Computed values

## RuAsP (#31)
PBEsol on HSE06 bands+SOC results
p-type carrier mobility at room temperature (orientational average): 425.4 cm²/Vs
hole mobility at room temperature averaged over directions in the strained plane: 401.6 cm²/Vs
hole mobility μ_h normal to the plane of strain at room temperature: 473.0 cm²/Vs

## half-Heusler TiPtGe (#216)
PBEsol on HSE06 bands+SOC results
remark: doubtful: the result may have an error that comes from the set-up or the analysis
p-type carrier mobility at room temperature (orientational average): 86.50 cm²/Vs

## Al2PAs (R3m), +0.75% biaxial strain in the (0001) plane
PBEsol on HSE06 bands+SOC results
remark: doubtful
p-type carrier mobility at room temperature (orientational average): 183.0 cm²/Vs
hole mobility at room temperature averaged over directions in the strained plane: 235.4 cm²/Vs
hole mobility μ_h normal to the plane of strain at room temperature: 78.24 cm²/Vs